Computed values

| Formula | System | Theory | Remark | PL band width W(0 K) for electron capture by the +4 state [eV] |
|---|---|---|---|---|
| monoclinic O2Zr | As replacing O (As_{O}), on the O site with 4 Zr neighbours at a mean 2.21 Å, net spin 1 μB at charge +4 and 0 μB at charge +3 | HISS | it has rearranged away from the named sites; one charge is never the lowest (negative U); such values missed their lab check | 0.52 |